DFT results

1. H-elimination step cyclo[C(CH3)CH2CH2CH2CH2]* → cyclo[C(CH3)CH2CH2CH2CH]* + H* on an Rh(100) slab: r2SCAN+rVV10//rev-vdW-DF2 (remark: the same calculation in rev-vdW-DF2 missed its lab check) forward barrier Ea,fwd, referenced to the adsorbed reactant 0.09 eV
2. chd* → cyclo[CH2CHCHCHCHCH]* + H* on Ru(0001) at a CO precoverage of 7.9 nm⁻², 1.02 nm² cell, chd: 1,3-cyclohexadiene: optB88-vdW//rev-vdW-DF2 (remark: the same calculation in rev-vdW-DF2 missed its lab check on clean surfaces' barriers) forward barrier Ea,fwd, referenced to the adsorbed reactant 0.06 eV, ETS(covered) − ETS(clean), both relative to the gas phase 0.88 eV